DFT results

Formula  Case  Method  Remark  Thermodynamic energy threshold E_thr at 0 K [eV]
the gas-phase dissociative ionization e⁻ + SiH2(NEt2) → SiH2⁺ + NEt2 + 2 e⁻  -  PBE0-D3(BJ)//ωB97X-D3(BJ)  not checked against measurements  11.95
gas-phase dissociative ionization e⁻ + BMe(OH)2 → B(OH)2⁺ + CH3 + 2 e⁻  -  ωB97M-V//ωB97X-D3(BJ)  not checked against measurements  11.20
dissociative electron attachment to gas-phase MoClBr2 yielding MoClBr⁻ + Br  -  PBE0-D3(BJ)//ωB97X-D3(BJ)  not checked against measurements  0.85
the gas-phase dissociative electron attachment e⁻ + Rh(acac)(CO) → Rh(CO) + acac⁻  acac: acetylacetonato  ωB97M-V//ωB97X-D3(BJ)  not checked against measurements  0.61
dissociative electron attachment to gas-phase IF5 yielding IF4⁻ + F  -  CCSD(T)//ωB97X-D3(BJ)  not checked against measurements  -0.78
gas-phase ion-pair dissociation e⁻ + MoCl2Br → MoCl2⁺ + Br⁻ + e⁻  -  PBE0-D3(BJ)//ωB97X-D3(BJ)  not checked against measurements  8.73
MoO2⁺ formation from gas-phase MoO2H (e⁻ + MoO2H → MoO2⁺ + H + 2e⁻)  -  PBE0-D3(BJ)//ωB97X-D3(BJ)  not checked against measurements  11.60
the gas-phase dissociative ionization e⁻ + IrCl(NH2) → Ir(NH2) + Cl⁺ + 2 e⁻  -  B2GP-PLYP-D3(BJ)//ωB97X-D3(BJ)  not checked against measurements; a ground state's spin is unsure; spin-contaminated  16.66
the gas-phase dissociative electron attachment e⁻ + Ni(PF3) → Ni⁻ + PF3  -  CCSD(T)//ωB97X-D3(BJ)  not checked against measurements; some of this molecule's thresholds have a large triples correction  0.61
dissociative electron attachment to gas-phase NiF(OH) producing NiF⁻ and OH  -  PBE0-D3(BJ)//ωB97X-D3(BJ)  not checked against measurements; a ground state's spin is unsure  2.63
the gas-phase dissociative ionization e⁻ + SiMe3(NiPr2) → SiMe2(NiPr2)⁺ + CH3 + 2 e⁻  -  PBE0-D3(BJ)//ωB97X-D3(BJ)  not checked against measurements  8.94
gas-phase dissociative electron attachment e⁻ + HfCp(OMe)3 → Hf(OMe)3⁻ + Cp  -  ωB97M-V//ωB97X-D3(BJ)  not checked against measurements  3.89